InGaZnO4 (R3m) with Si on 25% of the In sites (3.1×10²¹ cm⁻³), crystal with Ga and Zn in separate layers, periodic array of neutral dopants, at the undoped r2SCAN lattice, no spin-orbit coupling
functional: r2SCAN
remark: the same calculation in HSE06 missed its lab check
calculated doped-minus-undoped band gap difference using the host-like band edges: -0.295 eV

P substituting for Al at the coincidence interface of Al-terminated θ-CuAl2(001) with TiN(001), areal solute density 1/0.72 nm⁻², commensurate 1:4 surface cells, θ = 0°, ε(TiN) = 0.3%, 0.3%
functional: r2SCAN
remark: not checked against measurements; an idealized interface, with no sites tried inside the TiN
energy of segregation to the TiN free surface created by fracture, from a substitutional site in bulk CuAl$_2$ (negative if exothermic): 0.18 eV

clean Ru(0001), S atom (bonded to 3 Ru of the surface) of reacted COS (split into CO (on Ru) and S (on Ru)), 0.99 nm⁻² coverage
functional: r2SCAN+rVV10
remark: other products may be lower
length of the S-Ru bond to the substrate: 2.30 angstrom
vertical position with respect to the top non-H surface atom prior to adsorption: 1.7 angstrom

an isolated pair of neutral Kr and Lu atoms, lowest electronic state found, head-on collision, by centre-of-mass energy
functional: scalar-relativistic MP2
remark: not checked against measurements
minimum internuclear distance at a collision energy of 1 eV: 2.552 angstrom
minimum internuclear distance at a collision energy of 3 eV: 2.160 angstrom
minimum internuclear distance at a collision energy of 10 eV: 1.812 angstrom
minimum internuclear distance at a collision energy of 30 eV: 1.500 angstrom
minimum internuclear distance at a collision energy of 100 eV: 1.183 angstrom
minimum internuclear distance at a collision energy of 300 eV: 0.922 angstrom

the gas-phase reaction Ir(MeCp)(C2H4)2 → Ir(C2H4)2 + MeCp
functional: a collision-limit estimate on CCSD(T)//PBE0-D3(BJ)
remark: not checked against measurements
upper limit of log10 k∞ (k∞ in s⁻¹) at 200 °C: -20.1
upper limit of log10 k∞ (k∞ in s⁻¹) at 300 °C: -13.0
upper limit of log10 k∞ (k∞ in s⁻¹) at 400 °C: -8.0

Ta(CH$_3$)$_2$(NH$_2$)Cl$_2$* dissociation to Ta(CH$_3$)$_2$(NH)Cl$_2$* + H* over ε-TaN(10$\bar{1}$1) with N termination
functional: harmonic transition-state theory on RPBE//rev-vdW-DF2
remark: a reactant or product has no intact minimum
log₁₀ of the forward rate constant k$_f$ (s⁻¹) at 200 °C: 2.1
log₁₀ of the forward rate constant k$_f$ (s⁻¹) at 300 °C: 4.2
log₁₀ of the forward rate constant k$_f$ (s⁻¹) at 400 °C: 5.7

(11$\bar{2}$0) surface of α-AlF$_3$, reaction Al* + 3 F* → Al vacancy + AlF3(g) at a top Al atom (originally bonded to 5 F), A = 1.39 nm² per surface cell
functional: RPBE//r2SCAN+rVV10
remark: not checked against measurements
E$_{des}$(etch product): 2.24 eV

single Y atom on freestanding pristine monolayer 1T-TiS$_2$, at the transition state for crossing the sheet
functional: r2SCAN+rVV10
vertical distance from the sheet midplane: 0.02 angstrom
net Bader charge of Y: 1.80 e
atomic moment of yttrium by Hirshfeld analysis: 0.01 Bohr magnetons
net spin moment: 1 Bohr magnetons
shortest yttrium–sulfur distance: 2.66 angstrom
shortest yttrium–titanium distance: 2.74 angstrom

amorphous SiO2 with 4.1 OH per nm², band of the antisymmetric C-H stretch of CH3 bonded to Si (2 modes per cell) at the reacting site after the step O-H* + SiMe2(NMe2)2 → O-SiMe(NMe2)2* + CH4, 1.5 nm² cell
functional: r2SCAN+rVV10
remark: such values missed their lab check in r2SCAN+rVV10; one small patch, and a learned potential made the glass; the product may have lower forms
intensity-weighted average harmonic wavenumber: 3102 cm⁻¹
Morse estimate of the anharmonic vibrational wave number: 2976 cm⁻¹
ω$_{harm}$ (D in place of H): 2294 cm⁻¹

Si, Co in an interstitial position, charge +1, spin 1, about Td symmetry, nucleus: Si with 4 Si at 2.35 to 2.39 Å and 1 Co at 2.43 Å, 2.43 Å from the atom with the most spin, mean of 4 alike
functional: DD-PBE0 on HSE06 geometries
remark: the isotropic part lacks core polarization
²⁹Si a$_{iso}$: -4.98 MHz
A$_{dip}$(²⁹Si) (A∥ = A$_{iso}$ + 2A_dip): 1.70 MHz

rhodium zinc boride (Rh$_8$Zn$_5$B$_4$) (Cmmm), axis convention c < a < b
functional: r2SCAN
unit cell dimension a: 8.424 angstrom
b-axis length: 16.939 angstrom
cell length c: 2.839 angstrom

elementary step CH$_3$CH* → CH$_2$CH* + H* on the Si-terminated (011) surface of MnP-type RhSi (axes b < a < c)
functional: rev-vdW-DF2
TS C···H distance (bond cleavage): 1.59 angstrom
imaginary frequency of the transition state (magnitude, rigid slab): 780 cm⁻¹
q$_{Bader}$(ads) at the TS: -0.69 e
ΔZPE‡ (forward): -0.16 eV